Computed values

thermal Mo ALD on Mo(110) from cyclopentadienylmolybdenum dicarbonyl nitrosyl followed by (CH3)3CNH2, doses: 10 Pa for 2 s then 100 Pa for 10 s, with 5 s purges
functional: a mean-field microkinetic model on RPBE//rev-vdW-DF2 (worse than guessing on published processes)
remark: this model missed its lab check; the model has no sink for the precursor's carbon, so any that stays limits growth; no growth of Mo, with solid C favoured; that may be false, as this functional puts deposition too far uphill; not yet steady
net growth per cycle (GPC) of Mo at 400 °C: 0.00 atoms/nm²